Simulation summary

Formula & Space group & Case & Method & Remark & Result \\
\hline
cubic FeAg$_{3}$ & Pm$\bar{3}$m, No. 221 & - & PET-OMat-S (machine-learned potential) & not the ground state & Voigt–Reuss–Hill shear modulus 15.56 GPa; Young's modulus (Voigt–Reuss–Hill average) 44.33 GPa; stiffness matrix element C11 104.0 GPa; stiffness matrix element C12 95.53 GPa; stiffness matrix element C44 34.21 GPa; polycrystalline Poisson's ratio ν (Hill average) 0.425 \\
orthorhombic ordered Sn$_{0.25}$Ge$_{0.5}$Si$_{0.25}$O$_{2}$ & Cmmm, No. 65 & - & rigid-ion Morse (force field) & without LO-TO splitting & maximum zone-center phonon frequency (no LO-TO splitting) 969 cm-1 \\
rhombohedral LuBiC$_{3}$N$_{6}$ & R3, No. 146 & +2% equibiaxial strain in (0001) & r2SCAN & - & E$_{strained}$ − E$_{unstrained}$ 2.743 meV/atom; half-trace of the in-plane stress tensor (compression negative) 1.666 GPa \\
tetragonal ScPt$_{6}$Ag & P4/mmm, No. 123 & - & MACE-MPA-0 (machine-learned potential) & - & volume per atom 16 Å³ per atom \\
trigonal ordered Mg$_{0.5}$Zn$_{0.5}$S & P3m1, No. 156 & - & rMS-RPBEl & - & orientationally averaged effective hole mass (harmonic average) 0.558 m_0 \\
MgCu2SiS2Se2 & C2 & - & r2SCAN & - & compression modulus 74 GPa \\
Mg2CdZn4O7 & R3m & -4.5% uniaxial strain along [0001], other dimensions held & MACE-MPA-0 (machine-learned potential) & - & E$_{strained}$ − E$_{unstrained}$ 18.15 meV/atom; σ$_{uniaxial}$ (tensile > 0) -9.936 GPa \\
NiPtAg4Cu10 & Pm & -3% uniaxial strain along [001] & EAM (force field) & - & E$_{strained}$ − E$_{unstrained}$ 6.025 meV/atom; σ$_{uniaxial}$ (tensile > 0) -4.669 GPa \\
trigonal Cd$_{6}$TeS$_{5}$ & P31m, No. 157 & - & PET-OMat-S+D3(BJ) (machine-learned potential) & - & volume per atom 27 Å³ per atom \\
monoclinic ordered Sn$_{1.5}$SiGe$_{0.5}$N$_{4}$ & Cm, No. 8 & P = 5 GPa & evGW0@PBEsol & - & calculated direct gap E$_{g}$,dir 2.289 eV \\
orthorhombic WSn$_{2}$ & Fddd, No. 70 & at the lattice parameters of CrSn$_{2}$ & r2SCAN & - & average distance from each atom to its closest neighbor 2.735 Å; average distance from the W site to its 10 nearest neighbors 2.771 Å \\
monoclinic PbSnZn$_{2}$Te$_{4}$ & C2/m, No. 12 & at the lattice parameters of CdSnZn$_{2}$Te$_{4}$ & MS-PBEl & - & density of states within about 0.2 eV of the Fermi energy 0.287 states/eV per atom \\